We ran DFT-HSE06 on Mg3HfZr2Ir3In3 (Imm2) and found that its average distance from Hf to its 8 nearest neighbors is 2.837 Å.
We ran DFT-HSE06 on orthorhombic Mg3Hf2ZrIr3In3 (Imm2, orthorhombic) and found that its average distance from Hf to its 8 nearest neighbors is 2.839 Å.
We ran DFT-r2SCAN on orthorhombic La3Hf2ScGa6 (Cmmm, orthorhombic) and found that its average distance from Hf to its 8 nearest neighbors is 2.883 Å.
We ran r²SCAN+D3(BJ) on orthorhombic ordered Hf0.5Zr0.5Se5 (Amm2, orthorhombic) and found that its average distance from Hf to its 8 nearest neighbors is 2.723 Å.
We ran DFT-r2SCAN on orthorhombic Sc3Hf2ZrRu6 (Immm, orthorhombic) and found that its average distance from Hf to its 8 nearest neighbors is 2.781 Å.
When monoclinic Hf2Nb7 (C2/m, monoclinic) is calculated with DFT-r2SCAN, the average distance from Hf to its 8 nearest neighbors is 2.950 Å.